Computed values

When Cl migration by the interstitial mechanism in HfB2 (P6/mmm) (in the fastest direction, along [001], under 1 bar of Cl2, as if the solution stayed dilute and no compound formed) is calculated with RPBE + harmonic transition-state theory on rescaled r²SCAN geometries and vibrations (remark: not checked against measurements), the log10 of the permeability in atoms/(m s) (100 °C) is -161.1, the log10 of the permeability in atoms/(m s) (400 °C) is -81.4 and the log10 of the permeability in atoms/(m s) (800 °C) is -44.4.
When a single Zr atom adsorbed on monolayer WS2 is calculated with GGA-PBEsol (remark: the same calculation in r2SCAN+rVV10 missed its lab check on metal adatoms; a closer site of lower spin may have been missed; the adatom is metastable, as it's lower once it enters or rearranges the surface), the adsorption energy from the free atom (negative if bound) is -2.827 eV.
We ran harmonic transition-state theory on rev-vdW-DF2 on the reaction SiIOCH(CH3)2* → CH3CH(CH3)O* + SiI* on Si/Ti-terminated C54-TiSi2(131) (axes a < b < c) (remark: this method missed its lab check on barriers) and found that its log10 of the forward rate constant in s⁻¹ (200 °C) is 8.9, its log10 of the forward rate constant in s⁻¹ (300 °C) is 9.6, its log10 of the forward rate constant in s⁻¹ (400 °C) is 10.1 and its log10 of the backward rate constant in s⁻¹ (300 °C, per site at unit coverages) is 6.3.
When a Ga atom (bonded to 4 O; 3.36 Å from the defect) at an O vacancy (charge +2; the missing O was bonded to 3 In; nearest metals In at 2.0 Å, In at 2.3 Å, In at 2.4 Å, Ga at 3.1 Å and Ga at 3.4 Å) in amorphous InGaZnO_x (In/Ga/Zn molar ratio 3/2/1) is calculated with r²SCAN (remark: such values missed their lab check; a learned potential made the glass; the sign means little, as η is near 1), the quadrupole coupling C_Q of ⁷¹Ga is 9.4 MHz and the field-gradient asymmetry η is 0.94.
When C on Si's site next to In on Si's site in diamond cubic Si (Fd-3m) (net spin 1 μB at charge 0 and 0 μB at charge -1) is calculated with HISS (remark: such barriers missed their lab check, and real ones can be far lower), the classical capture barrier from the configuration-coordinate curves (electron capture at charge 0) is 1.29 eV.
When the band of the C-H stretch of CH2 bonded to C and two Rh (mixed with the C-H stretch of CH3 bonded to C; the higher in wavenumber of 2 such; one mode per cell) at the reacting site before the step Et* + H* → C2H6 (earlier: C2H6 dissociates at a bond to H) on bare Rh(111) (1.0 nm² cell) is calculated with rev-vdW-DF2 (remark: such values missed their lab check in r2SCAN+rVV10), the harmonic wavenumber is 2934 cm-1.
We ran LAK on r²SCAN geometries on a Zn atom (bonded to 4 O; 3.73 Å from the defect) at an O vacancy holding one H (charge -1; as H on metal; the missing O was bonded to 2 Ga and 1 Zn; nearest metals Ga at 1.5 Å, Ga at 1.7 Å, Zn at 2.3 Å, Ga at 3.2 Å and Ga at 3.3 Å) in amorphous InGaZnO_x (In/Ga/Zn molar ratio 1/3/2) (remark: such values missed their lab check; a learned potential made the glass; metals trap two of the electrons, and in HSE06 such forms are almost never as stable as charge +1) and found that its quadrupole coupling C_Q of ⁶⁷Zn is -20.0 MHz.
When a short-circuited capacitor of tetragonal P4mm KNbO3(001) with Ir-terminated IrAl(001) electrodes (16 cation planes, lower termination NbO2, upper termination KO, CsCl-structured IrAl electrodes epitaxially strained to the film, no intermixing, single domain, P away from the lower interface) is calculated with PBEsol on r²SCAN+rVV10 geometries (remark: not checked against measurements; the electrode is strained by up to 6.1%; sensitive to the k-mesh; carriers spilled into the film in r2SCAN+rVV10, so barriers and fields reflect a pinned band edge, not the interface), the out-of-plane electric field in the film (negative if it opposes the polarization) is -1.2 MV/cm.